DFT results

r2SCAN gives interstitial Al in MgSnN2 in Pna21 a volume that one added Al atom takes up of 26.6 Å³ and a change of the cell's net moment with one Al atom added of 0.00 μB.
r2SCAN+rVV10 gives aluminum at an interstitial site (Al_i) in In2AsP in P-4m2, No. 115 (remark: with one In atom pushed out of its site) a volume that one added Al atom takes up of 21.5 Å³.
r2SCAN+rVV10 predicts that interstitial Al in wurtzite CdTe in P63mc has a volume that one added Al atom takes up of 18.5 Å³ and a change of the cell's net moment with one Al atom added of 0.00 μB.
r2SCAN gives aluminum at an interstitial site (Al_i) in Zr3SiO8 in I-42m, No. 121 a volume that one added Al atom takes up of 18.5 Å³ and a change of the cell's net moment with one Al atom added of 3 μB.